Simulation summary

Within r2SCAN molecular dynamics, the recoil ejection of HfCl from the surface of amorphous HfO2 with 6.7 OH per nm², then modified (OH replaced by Cl: 5.0 per nm²) (kick along the outward normal to the group HfCl as a whole, which has 3 Hf-O and 2 Hf-Cl bonds to the surface and whose Hf lies 2.36 Å below the highest atom, 1.19 nm² cell at 0 K, one trajectory after a recoil of 13.25 eV) (remark: may be off, as the trajectory didn't conserve energy well; a learned potential made the glass) is found to have a gain in potential energy (at 14.8 fs) of 1.37 eV, a gain in potential energy (at 32.8 fs) of 3.95 eV, a gain in potential energy (at 52.3 fs) of 6.02 eV, a gain in potential energy (at 79.23 fs) of 7.28 eV, a gain in potential energy (at 115.23 fs) of 9.34 eV and a gain in potential energy (at 154.23 fs) of 9.77 eV.

Al on Si's site next to Mg on Si's site in β-Si3N4 (P63/m) (in its lowest form at each charge) was studied in DFT-r2SCAN (remark: not checked against measurements), where its lowest principal value of the elastic dipole (positive if it expands the crystal) (charge -1, Fermi level at the valence band top) equals 9.1 eV, its middle principal value of the elastic dipole (positive if it expands the crystal) (charge -1, Fermi level at the valence band top) equals 17.5 eV and its highest principal value of the elastic dipole (positive if it expands the crystal) (charge -1, Fermi level at the valence band top) equals 26.7 eV.

the elementary step chd* → cyclo[CH$_2$CHCHCHCHCH]* + H* on Mo(110) with coadsorbed CH$_2$CHCH$_2$ at 2.7 per nm² (1.12 nm² cell, chd: 1,3-cyclohexadiene) was studied in harmonic transition-state theory on RPBE//rev-vdW-DF2 (remark: the layer rearranges into a higher form than its reference, and a lower one may exist; any barrier to entering the layer is left out; may be too fast, as any rise to the separated fragments isn't counted), where its log10 of the reaction probability per collision from the gas (300 °C, if the layer doesn't block it) equals -7.7.

Within harmonic transition-state theory on rev-vdW-DF2, the reaction Ni(CH2CHCH2)(Cp)* → Ni(CH2CCH2)(Cp)* + H* on Si-terminated NiSi2(111) precovered with 5.2 I per nm² (in-plane cell area 1.15 nm²) (remark: this method missed its lab check on clean surfaces' barriers; any barrier to entering the layer is left out; may be too fast, as any rise to the separated fragments isn't counted) is found to have a log10 of the reaction probability per collision from the gas (300 °C, if the layer doesn't block it) of -4.7.